Calculated properties

When Sc on Nb's site in ferroelectric LiNbO3 in R3c is calculated with G0W0@r2SCAN + r2SCAN relaxation energies (remark: less sure for a partly filled d or f shell; the host's gap is unsure; not converged with the cell's size; not checked against measurements), the double donor level (+/2+) above Ev is 1.42 eV.
When Si–Ge bond cleavage in Si(OH)₃-GeH₃ (SiGe cluster model) by HF₂⁻ and NH₄⁺ in aqueous solution (explicit solvation by 3 extra waters, 1 molar etchant in preassociated form, associative channel) is calculated with ωB97M-V/C-PCM//B3LYP-D4 (remark: this method missed its lab check), the Gibbs free energy of the product complex relative to the separated reactants at 25 °C is -85.3 kJ/mol.
We ran r2SCAN on diffusion of the Sn_Ca-V_Ca complex in CaF₂ in Fm3̄m (path: the lowest for long-range travel, charge 0) (remark: not checked against measurements) and found that its migration barrier Em is 1.93 eV.
When the cleavage of the Zr–O bond by aqueous HF₂⁻ in the Zr(OH)F₂-OZr(OH)₃ cluster model of ZrO₂ (3 additional explicit water molecules, 1 M etchant, pathway in which the metal first binds the incoming group) is calculated with r2SCAN-D4/SMD//B3LYP-D4 (remark: this method missed its lab check; includes the metal's uptake of water; the metal may hold too few waters; forms with a further bridge, which can be much lower, were left out), the Gibbs free energy of the product complex relative to the separated reactants at 25 °C is -151.4 kJ/mol.
When the etch step (*Ge)GeF3 → *GeF + GeF2(g) (GeF2 leaving; once the site has reacted with 2 HF) on Ge(111) with a single hydrogen atom chemisorbed on each first-layer germanium atom (periodic slab with a lateral area of 1.25 nm²) is calculated with rev-vdW-DF2//r2SCAN+rVV10 (remark: r2SCAN+rVV10 missed its lab check on desorption; may include the relief of strain in an etched pit), the reaction energy ΔE with the products at infinite separation is 0.73 eV.
When an added O atom (bonded to 2 Si at 1.64 to 1.67 Å with an angle of 95°; 3.2 Å into the amorphous Si3N4 from the interface) at interstitial O (charge -2; 3.2 Å into the amorphous Si3N4 from the interface) in a stack of SiO₂/Si₃N₄ is calculated with HSE06 (remark: one small model of the interface; not converged with the cell's size), the q_IAO(O) in the ground state is -0.91 e.
When an isolated P adatom on Pd(100) is calculated with RPBE (remark: the same calculation in r2SCAN+rVV10 missed its lab check on barriers; the program warned about an electronic state; the slab's magnetism may be an artefact), the hopping diffusion barrier E_hop along the lowest-barrier direction is 0.850 eV.
We ran B3LYP-D4/C-PCM on the transition state in the aqueous cleavage of the Ti-O bond of TiF3-OSi(OH)3 (a cluster model of a silicate of Ti) by OH⁻ (3 further explicit waters, etchant at 1 mol/L, hydrolysis; at this point: Ti-O breaks) and found that its titanium–oxygen separation along the bond to the leaving group is 2.746 angstrom and its imaginary frequency (absolute value) is 34 1/cm.
When a free-standing 0.36 nm thick (110) film of Al2Sc in Fd-3m (3 atomic layers, both faces Al-terminated) is calculated with RPBE on rescaled r2SCAN geometries (remark: this method missed its lab check on elements' work functions), the workfunction ϕ is 4.20 eV.
When the reaction Ru(CH2CHCH2)2(cod)* → Ru(CH2CHCH2)(CH2CHCH)(cod)* + H* on Ru(0001) precovered with 7.5 CO per nm² (1.59 nm² cell, cod: 1,5-cyclooctadiene) is calculated with harmonic transition-state theory on rev-vdW-DF2 (remark: this method missed its lab check on clean surfaces' barriers; may be too fast, as any rise to the separated fragments isn't counted), the lg(k_fwd/s⁻¹) at 200 °C is 8.0, the lg(k_fwd/s⁻¹) at 300 °C is 8.9 and the lg(k_fwd/s⁻¹) at 400 °C is 9.5.
When HfO₂ in the antipolar Pbca structure, dual-substituted on the cation sublattice with 6.25% Al and 6.25% Nb (Hf₂₈Al₂Nb₂O₆₄ SQS supercell, one configuration, matched to the polar phase's (001) plane at -2% biaxial strain, own lowest-energy orientation) is calculated with r2SCAN+rVV10, the cell volume normalized per cation site is 32.48 Å³ and the mean in-plane stress (tensile positive) is 1.3 GPa.
We ran PBEsol ΔSCF on r2SCAN+rVV10 geometries on a surface Hf atom (bonded to 4 F and 4 O; 2.2 Å below the adsorbate-free surface's top heavy atom) beside intact adsorbed ZnEt2 on F-terminated m-HfO₂(1̄11) (18.3 F nm⁻²) (adsorbate coverage of 0.76 per nm²) (remark: its lab check passed, but had no case like this; the surface is metastable, as it has a lower form; a bond of the surface opens; less sure, as electrons probably drifted into a level that the hole pulls down; less sure for a transition metal in a compound) and found that its Hf 4f7/2 relative binding energy (substrate line set to zero) is 0.92 eV.